At the TM level, Sn₂GeSi₃C₂ (space group No. 25) (remark: doubtful: it includes the strain energy of another functional's geometry) shows an energy of mixing ΔE_mix (reference states: Ge₃Si₃C₂ and Sn₃Si₃C₂, both in space group Pmm2) of 57.44 meV/atom.